Calculated properties

Q: What does r²SCAN give for HfRe6W2Zr3 in P3m1, No. 156?
A: The shear modulus of elasticity is 70 GPa and the E is 192 GPa.

Q: What does r²SCAN give for CdCuO2 in I41/amd, No. 141?
A: The shear modulus of elasticity is 49 GPa and the E is 131 GPa.

Q: What does r2SCAN+U give for perovskite GdO3Ti?
A: The shear modulus of elasticity is 76 GPa and the E is 200 GPa.

Q: What does r²SCAN give for Zn3Be2SiP2Se4 in Cm?
A: The shear modulus of elasticity is 43 GPa and the E is 109 GPa.

Task: estimate the r²SCAN result for AgI in F-43m.
Answer: shear modulus of elasticity 5 GPa and E 14 GPa
When AgI (β, P63mc) is measured, the shear modulus is 4.4 GPa and the Young's modulus is 12 GPa.

Task: estimate the r²SCAN result for LiZr2Co4Pd2In3 in Immm.
Answer: shear modulus of elasticity 61 GPa and E 157 GPa

Q: What does r2SCAN+U give for CrMn6O7 in C2/m, No. 12?
A: The shear modulus of elasticity is 64 GPa and the E is 169 GPa.

Q: What does r²SCAN give for AgBiF6Tl in Cmmm, No. 65?
A: The shear modulus of elasticity is 22 GPa and the E is 60 GPa.

Q: What does r²SCAN give for Mn6SiB2 in P-6?
A: The shear modulus of elasticity is 127 GPa and the E is 303 GPa.

Q: What does r²SCAN give for AlCuNiSc in F-43m, No. 216?
A: The shear modulus of elasticity is 55 GPa and the E is 144 GPa.

Q: What does r²SCAN give for Cs3IO in Pm-3m, No. 221?
A: The shear modulus of elasticity is 9 GPa and the E is 24 GPa.

Task: estimate the r²SCAN result for CGaLu3 in Pm-3m, No. 221.
Answer: shear modulus of elasticity 83.6 GPa and E 194 GPa

Q: What does r²SCAN give for N7NiTi6 in I4/mmm, No. 139?
A: The shear modulus of elasticity is 185 GPa and the E is 457 GPa.

Task: estimate the r2SCAN+rVV10 result for KNaHgSn in P21/m.
Answer: shear modulus of elasticity 11 GPa and E 27 GPa

Q: What does r²SCAN give for CuTi2Zn3 in P63/mmc, No. 194?
A: The shear modulus of elasticity is 76 GPa and the E is 189 GPa.

Q: What does r2SCAN+rVV10 give for Cs8FN9O5Se in P1, No. 1?
A: The shear modulus of elasticity is 4 GPa and the E is 11 GPa.